Computed values

Formula & Symmetry & Theory & Remark & Energy of mixing from Zn2Sn2PSb3 and Zn2Sn2PBi3 in the C2 structure [meV/atom] \\
\hline
monoclinic Zn₂Sn₂PBiSb₂ & No. 5 & vdW-DF3-opt1 & doubtful: it includes the strain energy of another functional's geometry & -2.146 \\